r2SCAN+rVV10 predicts that P63/mmc Ru(0001) on Fm-3m CaS(100) (remark: this method failed a lab check: work of separation) has an interface separation energy of 1.36 J/m². r2SCAN+rVV10 gives V (110) deposited on LaPb$_3$ (110) an interface separation energy of 2.30 J/m², a minimum atom–atom distance between film and substrate of 2.70 Å and a contact potential of 0.98 eV. r2SCAN+rVV10 predicts that BaO (100) deposited on V$_2$Se$_9$ (110) has an interface separation energy of 0.38 J/m², a minimum atom–atom distance between film and substrate of 3.35 Å and an interface dipole barrier of -1.80 eV. r2SCAN+rVV10 gives P42/mnm TaO2(110) on P-3m1 La2O3(01-11) (remark: this method failed a lab check: work of separation) an interface separation energy of 2.08 J/m². r2SCAN+rVV10 gives Ni$_3$P (110) deposited on TiSi (110) an interface separation energy of 2.93 J/m², a minimum atom–atom distance between film and substrate of 2.23 Å and a contact potential of 0.77 eV. r2SCAN+rVV10 gives hexagonal NbN (10$\bar{1}$0) deposited on PdCoO$_2$ (01$\bar{1}$2) an interface separation energy of 2.72 J/m², a minimum atom–atom distance between film and substrate of 1.96 Å and a contact potential of 0.36 eV. r2SCAN+rVV10 predicts that PbZrO$_3$ (011) deposited on Mg$_3$Nb$_6$O$_{11}$ (10$\bar{1}$0) has an interface separation energy of 2.59 J/m², a minimum atom–atom distance between film and substrate of 1.97 Å and an interface dipole barrier of -0.13 eV. r2SCAN+rVV10 predicts that Ba$_2$In$_2$O$_5$ (100) deposited on CaBr$_2$ (010) has an interface separation energy of 1.17 J/m², a minimum atom–atom distance between film and substrate of 2.15 Å and an interface dipole barrier of -1.40 eV.